Computed values

r²SCAN+rVV10 run on α-cristobalite SiO2(101) with 4.9 single silanols per nm², reaction O-Ni(dmap)* + H2O → O-Ni(OH)* + Hdmap (co-reactant's ligand exchange; following O-H* + Ni(dmap)2 → O-Ni(dmap)* + Hdmap; the grafted Ni is bonded to one O of the surface; dmap = 1-dimethylamino-2-propoxo), 1.63 nm² cell (remark: the reference surface isn't in its lowest form; the reference surface relaxed to a lower form) finished: length of the newly formed Ni-O bond in the product = 1.81 angstrom